At the PBEsol+SOC level, a film with its surfaces parallel to the (010) planes of La3RuSn (about 7 Å thick (on the ordered crystal's own axes)) shows an electron work function of 2.33 eV.
According to PBEsol, the (0001) facet of rhombohedral Mo2Ru5 in No. 166 (15.5 Å film) has an electron work function of 4.89 eV.
According to HSE06, the (11-20) surface of PtBi2Se in R-3m (7.9 Å film) has an electron work function of 4.32 eV.
At the LDA level, the (010) facet of monoclinic Cu2Ni3Sn2 in No. 8 (5.8 Å film) shows an electron work function of 4.35 eV.
At the HSEsol level, the (11-20) facet of rhombohedral Ag6InAl in No. 148 (11.5 Å film) shows an electron work function of 4.16 eV.
According to PBEsol, a film with its surfaces parallel to the (10-10) planes of CaBi (about 13 Å thick) (remark: doubtful) has an electron work function of 2.85 eV.
At the HSEsol level, the (010) facet of orthorhombic barium vanadium trisulfide (22.8 Å film) (remark: doubtful: this k-mesh is coarse for a metal) shows an electron work function of 3.93 eV.
According to r²SCAN, the (110) surface of MgHfNiZn in F-43m (6.7 Å film) has an electron work function of 4.09 eV.
According to HSE06, the (100) facet of orthorhombic Hf7Zr3 in No. 71 (9.6 Å film) has an electron work function of 4.22 eV.
According to HSE06, the (101) facet of tetragonal Hf5AlPb2 in No. 140 (7.4 Å film) has an electron work function of 3.62 eV.
According to rVV10, a freestanding sheet of trigonal TeAsCl in No. 156 (3 layers) (remark: doubtful) has an electron work function of 3.57 eV.
At the r²SCAN level, the (100) facet of tetragonal TaVGe in No. 129 (3.6 Å film) shows an electron work function of 4.18 eV.
According to SCAN+rVV10, the (100) facet of tetragonal Au4Al in No. 87 (10.8 Å film) has an electron work function of 5.13 eV.
At the r²SCAN level, the (110) facet of tetragonal Cr5Al in No. 123 (6.1 Å film) (remark: doubtful) shows an electron work function of 4.74 eV.
At the PBEsol level, the (110) surface of HfRuSb in F-43m (13.2 Å film) shows an electron work function of 4.11 eV.
According to r²SCAN, the (101) facet of tetragonal Y3Ge2 in No. 127 (5.5 Å film) has an electron work function of 3.18 eV.
According to HSE12s, the (11-20) facet of hexagonal Nb4CuGaC2 in No. 187 (6.2 Å film) has an electron work function of 3.39 eV.
At the LDA level, the (001) surface of Tl2CdGeS4 in I-42m (13.0 Å film) (remark: doubtful) shows an electron work function of 5.50 eV.
According to r²SCAN-L, a film with its surfaces parallel to the (010) planes of Ca2Ga3Al (about 9 Å thick (on the ordered crystal's own axes), with In for the outermost Al) has an electron work function of 3.75 eV.
At the r²SCAN level, the (11-20) facet of trigonal V2Ru in No. 164 (10.3 Å film) shows an electron work function of 4.52 eV.
According to AM05, the (10-10) facet of rhombohedral Mg2Ga in No. 155 (4.6 Å film) has an electron work function of 3.32 eV.
At the PBEsol level, the (100) facet of tetragonal TaV2Co5 in No. 139 (5.4 Å film) shows an electron work function of 4.57 eV.
At the PBEsol+SOC level, a film with its surfaces parallel to the (110) planes of FeSi (iron monosilicide) (about 14 Å thick, with Mn for the outermost Fe) shows an electron work function of 4.86 eV.
According to HSE03, the (001) surface of TiTaB3 in Cmcm (9.2 Å film) has an electron work function of 4.30 eV.